Simulation summary

RPBE gives Al diffusion in bulk fcc Ir (remark: the same calculation in r2SCAN missed its lab check) an activation energy for migration of the Al–vacancy pair on Ir sites of 2.33 eV.